* Co4 Nb1 Ti1 (F4̄3m): rev-vdW-DF2 DOS near EF (about ±0.4 eV) 1.455 states/eV per atom, spin polarization P close to the Fermi level -1.46 %, maximum site-projected spin moment 0.068 μ_B
* face-centered cubic Pt: GGA-PBE DOS near EF (about ±0.4 eV) 1.501 states/eV per atom
* Au1 Ge1 Sc1 (P6₃mc): rSCAN (remark: doubtful: the average over energy may be far from the value at the Fermi level itself, and can even change the other way) DOS near EF (about ±0.4 eV) 0.385 states/eV per atom
* Cu2 Se1 (Cmcm): GGA-PBE DOS near EF (about ±0.4 eV) 0.078 states/eV per atom
* B1 In1 P2 (R3m), substitutional Hg impurity at the In site (Hg_In), 1 in 7: GGA-PBEsol DOS near EF (about ±0.4 eV) 0.156 states/eV per atom
* Ag1 S3 Ti3 (P6₃/mmc): GGA-PBEsol DOS near EF (about ±0.4 eV) 0.867 states/eV per atom
* trirutile Fe₂TeO₆, substitutional Nb impurity at the Te site (Nb_Te), 1 in 4: AM05 (remark: not the ground state) DOS near EF (about ±0.4 eV) 0.563 states/eV per atom, spin polarization P close to the Fermi level -58.40 %, M_tot per cell 25.17 μ_B, maximum site-projected spin moment 3.665 μ_B
* Nb1 Te4 W1 (P6̄m2), substitutional Sb impurity at the Nb site (Sb_Nb), 1 in 4: r2SCAN+rVV10 DOS near EF (about ±0.4 eV) 0.284 states/eV per atom
* fluorite-type CoSi2 (Fm-3m), neutral Si vacancy, 24-atom cell: GGA-PBEsol DOS near EF (about ±0.4 eV) 0.439 states/eV per atom
* Nb1 S8 Ta1 W2 (P1), substitutional Mo impurity at the W site (Mo_W) (site 2 of 2), 1 in 4: PBE+D3(BJ) (remark: doubtful) DOS near EF (about ±0.4 eV) 0.419 states/eV per atom
* TiNbMoSi6 (P2), neutral Mo vacancy, 36-atom cell: GGA-PBEsol DOS near EF (about ±0.4 eV) 0.327 states/eV per atom
* WN (P63/mmc), Mn substituting for W (site 1 of 2), 1 in 16: r2SCAN+rVV10 DOS near EF (about ±0.4 eV) 0.330 states/eV per atom, spin polarization P close to the Fermi level 7.70 %, M_tot per cell 3.34 μ_B, maximum site-projected spin moment 3.654 μ_B